## Mo₃Se₂S₄, neutral S-on-Se antisite defect in a sheet, periodic cell with 36 atoms
RPBE results
remark: doubtful
ionization energy: 5.57 eV

## Bi₅SbTe₈Se, two-dimensional (2D) nanosheet
HSE06 results
remark: doubtful
ionization energy: 5.71 eV

## GeSc2SeTe3 [Imm2], (010) surface, 8.6 Å film
LDA results
ionization energy: 4.62 eV

## (100) monoclinic gallium oxide surface, thickness t = 17.9 Å
revPBE results
ionization energy: 6.86 eV

## Al2SbAs [P4mm], sheet, 1 layer
LDA results
remark: doubtful
ionization energy: 4.92 eV

## (112̄0) AlGaO₃ surface [R3c], thickness t = 4.9 Å
HSE06@PBE results
ionization energy: 8.13 eV

## (112̄0) PbSbAsO₆ surface [P312], thickness t = 10.4 Å
HSE06@PBE results
ionization energy: 8.26 eV

## ZnSiO3 [C2/m], (100) surface, 17.6 Å film
r2SCAN results
ionization energy: 6.55 eV

## molybdenum disulfide, neutral vacant S site in a sheet, biaxial strain ε_∥ = +1.5%, cell size 36 atoms
LDA results
ionization energy: 6.03 eV

## ordered InTe₀.₂₅Se₀.₂₅S₀.₅ [Cm], two-dimensional (2D) nanosheet, thickness of 3 layers
HSE06@PBE results
remark: doubtful
ionization energy: 5.54 eV

## CoMnF₄, (100)-oriented slab, ~10 Å thick ({110} of the parent tetragonal lattice)
PBE+U results
remark: not the ground state
ionization energy: 5.41 eV

## (110) ordered Ge₀.₅Si₀.₅O₂ surface [I4₁md], thickness t = 8.6 Å
LDA results
ionization energy: 8.80 eV

## (001) ordered Si₀.₅Ge₀.₅ surface [Pmma], H-capped slab of thickness 11.1 Å
PBEsol results
ionization energy: 4.74 eV

## (001) wolframite-type scandium tantalate surface [P2/c], thickness t = 7.7 Å
RPBE results
ionization energy: 6.18 eV

## Pb4SnS3Te2 [I4mm], (010) surface, 9.3 Å film
r2SCAN results
ionization energy: 4.10 eV

## AlB3N4, sheet
HSE06 results
ionization energy: 6.39 eV

## (112̄0) ordered Ga₀.₅Al₀.₅Sb surface [R3m], thickness t = 8.7 Å
LDA results
ionization energy: 4.76 eV

## (112̄0) PtK₂C₂ surface [P3̄m1], thickness t = 10.4 Å
r²SCAN+rVV10 results
ionization energy: 2.26 eV

## (112̄0) ZnSiSe₃ surface [R3c], thickness t = 9.7 Å
PBE results
remark: doubtful: the cells may differ in a second way, such as a distortion that only some of them made, so their differences needn't come from the stated change
ionization energy: 5.59 eV

## (0001) GaInO₃ surface [R3̄], thickness t = 9.5 Å
PBEsol results
ionization energy: 6.30 eV

## (100) O'3-sodium nickel oxide surface, thickness t = 5.0 Å
PBEsol results
ionization energy: 6.47 eV

## Si₄H, two-dimensional (2D) nanosheet
PBEsol results
ionization energy: 4.73 eV

## (100) ferroelectric orthorhombic zirconia surface, thickness t = 5.3 Å
PBEsol results
ionization energy: 7.36 eV

## (010) Cd₂Pb₃Se₅ surface [C2/m], thickness t = 9.0 Å
HSEsol results
ionization energy: 5.21 eV

## rutile MgF2 [P42/mnm], (101) surface, 10.3 Å film
HSE06@PBE results
ionization energy: 10.21 eV

## (101̄0) 2H-aluminum phosphide surface, thickness t = 16.7 Å
LAK results
ionization energy: 6.11 eV

## (010) GaInS₃ surface [Cm], thickness t = 3.8 Å
PBEsol results
ionization energy: 5.74 eV

## (112̄0) Ga₂InPAs₂ surface [P3m1], thickness t = 4.0 Å
r2SCAN results
ionization energy: 5.58 eV

## (100) PbFCl-type barium hydride chloride surface, thickness t = 4.4 Å
rSCAN results
ionization energy: 5.94 eV

## germanium carbide, two-dimensional (2D) nanosheet
HSE06 results
ionization energy: 5.30 eV

## (100) BAl₂As₂Sb surface [Imm2], thickness t = 7.8 Å
LDA results
ionization energy: 5.31 eV

## SnSiS2Se2, sheet
vdW-DF-C09 results
remark: doubtful
ionization energy: 5.84 eV